Simulation summary

Q: What does r2SCAN give for ZrFe$_4$B$_2$ [P4$_2$/mnm, no. 136]?
A: The real relative permittivity (n² − k²) at 633 nm is -2.8 and the dielectric loss factor ε″ at 633 nm wavelength is 22.

Task: estimate the r²SCAN+rVV10 result for YCu$_2$Sb$_2$O$_4$Se$_2$ [I4/mmm, no. 139].
Answer: real relative permittivity (n² − k²) at 633 nm 8.2 and dielectric loss factor ε″ at 633 nm wavelength 4.0

Task: estimate the r2SCAN result for Mo3Mn [Pm-3n].
Answer: real relative permittivity (n² − k²) at 633 nm -8.6 and dielectric loss factor ε″ at 633 nm wavelength 37

Q: What does r2SCAN give for BaCuMg$_2$Se$_4$ [Cmcm, no. 63]?
A: The real relative permittivity (n² − k²) at 633 nm is 3.8 and the dielectric loss factor ε″ at 633 nm wavelength is 1.7.